Calculated properties

With r2SCAN meta-GGA, we obtain for an O atom (bonded to 2 Ga and 1 Zn; to 2 Ga and 2 Zn without the defect; 2.65 Å from the defect) at an O vacancy holding one H (charge +1; as H on metal; the missing O was bonded to 2 Ga and 1 Zn; nearest metals Ga at 1.7 Å, Ga at 1.8 Å, Zn at 3.4 Å, Ga at 3.9 Å and In at 3.9 Å) in low-density a-InGaZnO4 model with ρ = 5.24 g·cm⁻³ (remark: such values missed their lab check; a learned potential made the glass) a quadrupole coupling C_Q of ¹⁷O of -4.02 MHz and a field-gradient asymmetry η of 0.78.